Within r2SCAN+rVV10, BaWO4(001) with a BiSe2(100) overlayer is found to have a work of separation of 0.40 J/m², a shortest distance across of 2.46 Å and an interface dipole of 0.70 eV.
Within r2SCAN+rVV10, LiCl(100) with an As2Te3(201) overlayer is found to have a work of separation of 0.19 J/m², a shortest distance across of 3.16 Å and an interface dipole of 0.09 eV.